Computed values

| formula | symmetry | case | method | result |
|---|---|---|---|---|
| AlTaCN | P3m1 | - | PET-MAD-S 1.6 (machine-learned potential) | E$_{f}$ -0.68 eV/atom |
| IrO2 | P42/mnm | -2.25% biaxial strain in the (100) plane | PBEsol | DOS near E$_{F}$ (about ±0.2 eV) 0.473 states/eV per atom; ħω_p (directional average) 3.979 eV; direction-averaged resistivity scaling figure of merit (ρ$_{0λ}$) 11.68 10⁻¹⁶ Ω m²; total energy per atom referenced to zero strain 11.54 meV atom⁻¹; average in-plane normal stress (+ tensile, − compressive) -7.773 GPa |